First-principles data

At the transition-state theory on PBE0-D3(BJ) on r²SCAN+rVV10 geometries level, one Xe atom in organosilica glass (SiCOH) with Si:CH3 = 3:1 (model composition Si30C10O55H30) (remark: not checked against measurements; the glass is a bond-switching model; uncertain by an order of magnitude or more; a real film may be far more permeable; in some cells the top is approximate, as no saddle converged) shows a log10 of the permeability in mol/(m s Pa) (dilute gas, 25 °C, median over 5 cells) of -29.1, a log10 of the permeability in mol/(m s Pa) (dilute gas, 200 °C, median over 5 cells) of -23.6 and a log10 of the permeability in mol/(m s Pa) (dilute gas, 400 °C, median over 5 cells) of -20.8. According to PBEsol ΔSCF on r²SCAN+rVV10 geometries, a Br atom (in Br3Ti; bonded to Ti, and to Si of the surface; one of 2 alike) of reacted TiBr4 (split into Br3Ti (on Si) and Br (on Si)) on bare Si(100) p(2×2) surface with tilted dimers (coverage 0.85 per nm²) (remark: not checked against measurements; other products may be lower) has a core-level Br 3d5/2 binding-energy shift (relative to Br bonded to Ti in gaseous TiBr4) of -1.23 eV.